Calculations on Co₇Ge₃Si in P6̄m2, hexagonal with SevenNet-l3i5 (machine-learned potential) yield a volume per atom of 12.0 Å³/atom.
With BLYP, we obtain for W2GaC in P63/mmc a volume per atom of 14.1 Å³/atom.